Calculated properties

r2SCAN+rVV10 gives the band of the antisymmetric deformation of CH3 bonded to Si (mixed with the antisymmetric deformation of CH3 bonded to N; 7 modes per cell) at the reacting site after the step SiMe3(NMe2) → SiMe3* + NMe2* on clean (-111) facet of m-ZrO₂ (cell area 1.3 nm²) (remark: such values missed their lab check in r2SCAN+rVV10; the product may have lower forms) a lowest harmonic frequency in the band of 1427 1/cm, a harmonic vibrational frequency of the band's highest mode of 1455 1/cm, a band position in the harmonic approximation with the electric vector perpendicular to the surface of 1449 1/cm and a harmonic wavenumber for an electric field parallel to the surface of 1444 1/cm.
DFT-r2SCAN predicts that Li diffusion via vacancies in vanadium(III) nitride (VN) (P-6m2, #187) (at a V lattice site with a paired V vacancy, rich limits bounded by the pure elements or by spontaneously forming vacancies, no competing compounds included) (remark: this method missed its lab check; a structure wasn't relaxed in its final electronic state; diffusion in real samples may be far faster) has an activation energy of diffusion with equilibrium vacancies, V-rich of 6.32 eV and an activation energy of diffusion with equilibrium vacancies, N-rich of 3.61 eV.
DD-PBE0 on HSE06 geometries predicts that the Zr-S pair (ZrAl–SN) in wurtzite aluminium nitride (P6₃mc, #186) (charge 0, spin 1, about C3v symmetry, nucleus: N with 4 Al at 1.92 to 1.96 Å and 1 Zr at 2.46 Å, 2.46 Å from the atom with the most spin) has an a_iso(¹⁴N) of -1.29 MHz, an axial part b of the ¹⁴N hyperfine interaction (A∥ = a_iso + 2b) of -0.69 MHz, a ¹⁴N nuclear quadrupole coupling constant of 0.41 MHz and a Voronoi atomic spin population ρ of 0.068 electrons.
rev-vdW-DF2//r2SCAN+rVV10 gives the etch step (*Ge)2(*GeH)GeH + F2(g) → (*Ge)2(*GeH)GeF + HF(g) (F2 replacing H) on Ge(100)(2×1) with two H atoms per dimer (one on each Ge) (1.28 nm² surface cell) (remark: r2SCAN+rVV10 missed its lab check on barriers; a lower path may exist; for an etchant aimed at that atom, though a free one may go elsewhere; no saddle was found; the molecule's second half may instead land elsewhere or escape) an overall barrier height (greatest energy of any state above any preceding one, desorption steps included) of 0.17 eV.
optB88-vdW//rev-vdW-DF2 gives SiCl₃OH* → SiCl₂OH* + Cl* on O-precovered, Si-terminated Mo₃Si(110) (11.8 O/nm²) (surface cell area 1.35 nm²) (remark: the same calculation in rev-vdW-DF2 missed its lab check on clean surfaces' barriers; the surface itself rearranges; the layer rearranges into a lower form than its reference; the layer has a lower arrangement that the search missed) a reverse activation barrier from the separately adsorbed products of 1.20 eV.
r2SCAN on HSE06 geometries predicts that P on Si's site next to Ti on Si's site in beta-Si3N4 (P63/m) (charge -2, spin 1/2, about C1 symmetry, nucleus: Si with 4 N at 1.67 to 1.77 Å, 2.96 Å from the atom with the most spin) has a Voronoi atomic spin population ρ of 0.005 electrons.
PBEsol on r2SCAN geometries predicts that Nb migration by the vacancy mechanism in HfB2 (P6/mmm) (on Hf's site, paired with a vacancy of Hf) (remark: the same calculation in r2SCAN missed its lab check; may not be converged with the cell's size) has a diffusion activation energy at constant vacancy concentration of 6.92 eV.
DFT-HSE06 predicts that the Mg-Fe pair (MgGa–FeGa) in β-gallium sesquioxide (charge -1, spin 5/2, on the Ga site with 6 O at a mean 2.00 Å and the Ga site with 6 O at a mean 2.00 Å, about C1 symmetry, nucleus: O with 2 Ga at 1.84 to 1.97 Å, 1 Fe at 2.07 Å and 1 Mg at 2.14 Å, 2.07 Å from the atom with the most spin) has an isotropic hyperfine interaction with the oxygen-17 nucleus of -11.0 MHz, a ¹⁷O anisotropic HFCC A_aniso (A∥ = A_iso + 2A_aniso) of -2.59 MHz, a Voronoi atomic spin population ρ of 0.085 electrons, an atomic s spin population ρs (PAW sphere) of 0.007 electrons and a p-projected spin magnetization within the atom's PAW sphere of 0.067 electrons.
DFT-PBEsol gives the band of the twist of CH2 bonded to two C (mixed with the wag of CH2 bonded to C and Ir; the higher in wavenumber of 2 such; one mode per cell) at the reacting site after the step Ru(EtCp)2 → C14H17Ru* + H* (Ru(EtCp)2 dissociates at a C-H bond of an ethyl's CH3) on bare iridium (111) substrate (cell area 1.0 nm²) (remark: not checked against measurements; the product may have lower forms) an IR intensity per cell with the field normal to the surface of 0.3 km/mol.
r2SCAN+rVV10 predicts that a loss peak (mostly the O-H stretch of hydrogen-bonded OH bonded to Si) in the infrared difference spectrum (after less before, reacting groups only, field normal to the surface, 20 cm-1 line width) of the step O-HfCl3* + N2H4 → O-HfCl2(NHNH2)* + HCl (earlier: HfCl4 binds at O-H and loses Cl as HCl) on α-cristobalite SiO₂(101) surface with 4.9 single silanol groups per nm² (cell area 1.6 nm²) (remark: such values missed their lab check in r2SCAN+rVV10; the product may have lower forms) has a harmonic vibrational wavenumber ν̃ of 3634 1/cm.
DD-r2SCAN gives an interstitial N atom (Nᵢ) in ordered Hf₀.₅Zr₀.₅O₂ (Pc, #7) (net spin moment: 0 μB for charge +5, 1 μB for charge +4, metastable defect configuration for charge +4) (remark: one charge is never the lowest (negative U); an unsure charge correction; a lower structure may be missing; such values missed their lab check) a vertical PL energy, conduction band electron captured by the defect at q = +5 of 0.82 eV.
PBE0-D3(BJ)/SMD//B3LYP-D4 with 12 explicit outer waters predicts that the aqueous deprotonation reaction [Ba(HO₂)(H₂O)₈]⁺ → [Ba(HO₂)(OH)(H₂O)₅] + H⁺ + 2 H₂O (ligand, in any protonation state: peroxide) (remark: the same calculation in ωB97M-V/SMD missed its lab check; the method's mean absolute error on like measurements is 2.2 log units; a species may have a lower form) has a pKa (25 °C) of 12.4.